When a scandium atom occupying an aluminum lattice site (Sc_Al) in rhombohedral perovskite LaAlO3 (charge 0, atom: Al with 6 O at 1.84 to 1.92 Å, 3.8 Å from the defect) is calculated with r2SCAN ΔSCF (remark: such values missed their lab check, which had only other elements), the Al 2p binding energy shift with respect to the pristine bulk is -0.15 eV, the initial-state component of the aluminum 2p XPS chemical shift, referenced to the defect-free host is -0.14 eV and the screening contribution to the Al 2p binding-energy shift with respect to the pristine crystal is -0.01 eV. We ran r2SCAN ΔSCF on Al on Hf's site next to Ta on Hf's site in HfZrO4 (space group Pc) (polar orthorhombic phase, Hf and Zr in alternate (001) planes, charge 0, atom: Al with 6 O at 1.89 to 2.14 Å, part of the defect) (remark: such values missed their lab check, which had only other elements) and found that its Al 2p core-level shift with respect to Al_Hf in the -1 charge state is 0.04 eV, its initial-state Al 2p binding-energy shift with respect to the Al_Hf defect with charge -1 is 0.03 eV and its final-state component of the Al 2p CLS (vs. Al_Hf with q = -1) is 0.01 eV.